DFT results

Compound; Case; Method; Remark; log10 θeq of the intact molecule at 250 °C, neglecting reactions
OH-terminated amorphous SiO2 (4.1 OH nm⁻²); "bis(diethylamino)silane adsorbed on a full inhibitor layer of (dimethylamino)trimethylsilane (bound by SiMe3(NMe2) + H* → SiC3H9* + C2H7N; 2.8 per nm²), less one molecule per cell,, 1.45 nm² supercell, gas pressure 10 Pa"; transition-state theory on optB88-vdW//r2SCAN+rVV10; "not checked against measurements; one patch of a glass that a learned potential made; the slab has a lower form; with estimated vibrations"; -6.0